Simulation summary

* trigonal ordered HgSn2Se2.5Te0.5 in P3m1: rev-vdW-DF2 (remark: doubtful: it includes the strain energy of another functional's geometry) formation energy -0.31 eV/atom
* KAu2 in Imma: PET-OMAD-S (machine-learned potential) formation energy -0.10 eV/atom